Calculated properties

Crystal & System & Functional & Remark & Log10 of the prefactor of the reaction from the adsorbed state in s⁻¹ (250 °C) & Log10 of the rate constant of the reaction from the adsorbed state in s⁻¹ (250 °C) \\
\hline
amorphous Si3N4 with surface densities of 4.3 NH2 and 4.3 NH per nm² & reaction RuO4 → RuO4* (in which the surface's Si-N bond parts) at a full inhibitor layer of acetylacetone (enol) (bound by Hacac + NH2* → C5H7O2* + NH3; 3.4 per nm²), 10 Pa gas pressure, 1.16 nm² cell & transition-state theory on r²SCAN+rVV10 & not checked against measurements; from a constrained structure, not a true saddle; its edge-sharing tetrahedra may be unusually reactive; one patch of a glass that a learned potential made; the slab has a lower form; with estimated vibrations & 12.3 & -14.6 \\